{"compound": "reaction RhF6(g) + e⁻ → RhF5⁺(g) + F(g) + 2e⁻", "method": "ωB97M-V//ωB97X-D3(BJ)", "remark": "not checked against measurements", "thermochemical threshold at 0 K [eV]": 14.58}
{"compound": "the gas-phase dissociative electron attachment e⁻ + Sn(allyl)Me3 → Sn(allyl)Me2⁻ + CH3", "method": "r2SCAN-D4//ωB97X-D3(BJ)", "remark": "not checked against measurements", "thermochemical threshold at 0 K [eV]": 0.88}
{"compound": "the gas-phase ion-pair formation e⁻ + NbO2 → NbO⁺ + O⁻ + e⁻", "method": "CCSD(T)//ωB97X-D3(BJ)", "remark": "not checked against measurements; some of this molecule's thresholds have a large triples correction", "thermochemical threshold at 0 K [eV]": 12.44}
{"compound": "gas-phase dissociative ionization e⁻ + Rh(MeCp)(CO)2 → Rh(MeCp)(CO) + CO⁺ + 2 e⁻", "method": "r2SCAN-D4//ωB97X-D3(BJ)", "remark": "not checked against measurements; a ground state's spin is unsure", "thermochemical threshold at 0 K [eV]": 16.40}
{"compound": "HfF2Cl⁻ + F dissociation channel of electron attachment to an isolated HfF3Cl molecule", "method": "CCSD(T)//ωB97X-D3(BJ)", "remark": "not checked against measurements", "thermochemical threshold at 0 K [eV]": 5.54}
{"compound": "the gas-phase dissociative electron attachment e⁻ + H3PO4 → HOPO2OH⁻ + H", "system": "parent molecule: phosphoric acid", "method": "r2SCAN-D4//ωB97X-D3(BJ)", "remark": "not checked against measurements", "thermochemical threshold at 0 K [eV]": 0.60}
{"compound": "H⁻ formation from gaseous CHI by electron-induced ion-pair dissociation, leaving CI⁺", "method": "PBE0-D3(BJ)//ωB97X-D3(BJ)", "remark": "not checked against measurements; a ground state's spin is unsure", "thermochemical threshold at 0 K [eV]": 11.48}
{"compound": "dissociative electron capture by gaseous MoO(NH2) to form the MoO⁻ anion and neutral NH2", "method": "r2SCAN-D4//ωB97X-D3(BJ)", "remark": "not checked against measurements; a ground state's spin is unsure", "thermochemical threshold at 0 K [eV]": 3.01}
{"compound": "gas-phase dissociative electron attachment e⁻ + Me2NNH2 → CH3N(CH2)NH2 + H⁻", "system": "parent molecule: 1,1-dimethylhydrazine", "method": "CCSD(T)//ωB97X-D3(BJ)", "remark": "not checked against measurements", "thermochemical threshold at 0 K [eV]": 3.24}
{"compound": "gas-phase ion-pair formation e⁻ + Hf(iPr)(OMe)3 → Hf(iPr)(OMe)2⁺ (rearranged) + OCH3⁻ + e⁻", "method": "B2GP-PLYP-D3(BJ)//ωB97X-D3(BJ)", "remark": "not checked against measurements", "thermochemical threshold at 0 K [eV]": 9.41}
{"compound": "gas-phase dissociative ionization e⁻ + NHtBu → tBu⁺ + NH + 2 e⁻", "system": "parent molecule: tert-butylaminyl radical", "method": "PBE0-D3(BJ)//ωB97X-D3(BJ)", "remark": "not checked against measurements", "thermochemical threshold at 0 K [eV]": 9.94}
{"compound": "the gas-phase dissociative electron attachment e⁻ + RuCpEt → RuCp⁻ + C2H5", "method": "B2GP-PLYP-D3(BJ)//ωB97X-D3(BJ)", "remark": "not checked against measurements; a ground state's spin is unsure", "thermochemical threshold at 0 K [eV]": 2.81}